{"formula": "the gas-phase reaction Se(OiPr)2 → Se(OiPr) + OiPr", "xc": "a collision-limit estimate on CCSD(T)//PBE0-D3(BJ)", "remark": "not checked against measurements", "log10 of an upper bound on the high-pressure rate constant in s⁻¹ at 200 °C": -7.4, "log10 of an upper bound on the high-pressure rate constant in s⁻¹ at 300 °C": -2.6, "log10 of an upper bound on the high-pressure rate constant in s⁻¹ at 400 °C": 0.9}
{"formula": "amorphous AlOF", "case": "top Al atom (originally bonded to 4 F and 2 O) carrying 1 acac (the surface has 1 F fewer), in a rebuilt form of the surface, 1.39 nm² cell", "xc": "r2SCAN+rVV10", "remark": "one site of one small amorphous model", "net Bader charge on the Al atom [e]": 2.62, "summed ligand Bader charge [e]": -0.84, "outward atomic displacement of Al [angstrom]": -0.02, "shortest bond length between the Al atom and the surface [angstrom]": 1.80, "number of unbroken bonds between the Al atom and the surface": 4}
{"formula": "ferroelectric LiNbO3", "sg": "R3c", "case": "Hf on Li's site", "xc": "DD-RSH-CAM", "remark": "spin-orbit coupling matters here, and is left out; less sure for a partly filled d or f shell", "(3+/2+) thermodynamic transition level above the valence band edge [eV]": 4.97, "(3+/2+) thermodynamic transition level below the conduction band edge [eV]": 1.32}
{"formula": "o-ZrO2 (Pca2₁, polar)", "case": "(011) film at +1% biaxial strain", "xc": "r2SCAN+rVV10", "remark": "not checked against measurements", "cell length a [angstrom]": 5.323, "b [angstrom]": 5.062, "lattice constant c [angstrom]": 5.091}
{"formula": "gaseous InMe(Me-amd)", "case": "name: (N,N'-dimethylacetamidinato)(methyl)indium", "xc": "ωB97M-V without VV10//ωB97X-D3(BJ)", "remark": "not checked against measurements", "isotropic static electronic polarizability [Å^3]": 19.0}
{"formula": "bulk solid Mn(CO)4(NO)", "case": "molecular crystal, space group C2/c, 2 formula units per primitive cell", "xc": "rev-vdW-DF2", "remark": "this method missed its lab check on differences between like compounds; melting and decomposition are ignored; this method overstates metal-organics' vapor pressures, on average over tenfold; the crystal's bond lengths may be wrong, to judge by measurements; this functional's sublimation energies depend on the pseudopotentials", "vapour pressure at -125 °C expressed as log₁₀(p/Pa)": -3.2, "vapour pressure at -75 °C expressed as log₁₀(p/Pa)": 1.5, "vapour pressure at -25 °C expressed as log₁₀(p/Pa)": 4.3, "vapour pressure at 25 °C expressed as log₁₀(p/Pa)": 6.1, "subl. temp. (VP = 1 mmHg) [K]": 208}
{"formula": "near-interfacial V_O in an amorphous HfO2/In2O3 bilayer, both layers amorphous", "case": "6.5 Å into the amorphous In2O3 from interface 2, total charge 0, reaction: the O vacancy + H2 → 2 H on its cations", "xc": "r2SCAN + transition-state theory with a kT/h prefactor", "remark": "one path at one site in one model; not checked against measurements", "log₁₀ of the forward reaction rate (s⁻¹) including zero-point energy at 125 °C": 8.7, "log₁₀ of the forward reaction rate (s⁻¹) including zero-point energy at 400 °C": 10.7, "log10 of the backward rate constant in s⁻¹, including ZPE correction, at 125 °C": 4.4, "log10 of the backward rate constant in s⁻¹, including ZPE correction, at 400 °C": 8.1}
{"formula": "SrTl", "sg": "Pm-3m", "case": "r2SCAN structure", "xc": "HSE", "product of bulk resistivity and electron mean free path, ρ₀λ, for constant mean free path [×10⁻¹⁶ Ω m²]": 13.4}
{"formula": "zinc-blende GaP", "sg": "F-43m", "case": "interstitial F, charge -1", "xc": "PBEsol (partly with r2SCAN force constants) + T-matrix", "remark": "not checked against measurements; the defect's scattering is probably a little low; a weak resonance can come from the cell's size", "phonon-scattering resonance frequency f_res [THz]": 2.2}
{"formula": "Nb- and N-doped o-ZrO2 (Pca2₁), Nb on 12.5% of cation sites and N on 6.25% of anion sites", "case": "stress-free, one quasi-random Zr28Nb4O60N4 cell, single domain, axis 1 the long one and 3 along the polarization as counted from fluorite", "xc": "HSE", "remark": "not checked against measurements", "piezoelectric stress coefficient e33 [C m⁻²]": -1.39, "piezoelectric stress coefficient e31 [C m⁻²]": -2.64, "piezoelectric stress coefficient e32 [C m⁻²]": -2.11, "piezoelectric stress coefficient e15 [C m⁻²]": -0.46, "piezoelectric stress coefficient e24 [C m⁻²]": 0.77}
{"formula": "Ga DB backed by three N atoms near the GaN(0001)/HfO2 interface", "case": "0.7 Å into the GaN from interface 1, the Ga face, (0001), of GaN against HfO2", "xc": "HSE", "remark": "one site in one model", "total spin magnetisation in charge state +1 [μ_B]": 0.00, "d(Ga–N), shortest bond of the Ga atom, q = +1 [angstrom]": 1.873, "net atomic charge on the Ga atom from IAO population analysis, charge state +1 [e]": 0.96}
{"formula": "the reaction SiH3OCH3* → SiH2OCH3* + H* on Si-terminated TaSi2(10-12)", "xc": "harmonic transition-state theory on optB88-vdW//rev-vdW-DF2", "remark": "the same calculation in rev-vdW-DF2 missed its lab check on barriers", "base-10 logarithm of the forward reaction rate constant in s⁻¹ at 200 °C": 10.5, "base-10 logarithm of the forward reaction rate constant in s⁻¹ at 300 °C": 10.8, "base-10 logarithm of the forward reaction rate constant in s⁻¹ at 400 °C": 11.0, "log₁₀ of the surface reaction probability per collision from the gas phase at 300 °C": 0.0}